Calculated properties

Q: What does MS1 give for Fe2CoPd2Ni in No. 99?
A: The magnetization M is 1.54 μB/atom.

Q: What does EV93 give for CoBi2O6 in P-31m?
A: The magnetization M is 0.34 μB/atom.